formula & case & method & remark & permeation energy barrier ΔE_perm (top of the easiest pathway through the glass, with the free gas as zero) [eV] & activation energy for diffusion, from the most stable site to the top of the easiest path through the glass [eV] \\
\hline
amorphous SiO2 of ordinary density, built by bond switching & one NH3 molecule, at one cell's bottleneck, in a ring of 7 Si and 7 O atoms, centred 2.33 Å from the nearest atom of the undisturbed glass, closest contact H to O 1.99 Å & PBE0-D3(BJ) on r2SCAN+rVV10 geometries & not checked against measurements; the glass is a bond-switching model & 0.55 & 1.40 \\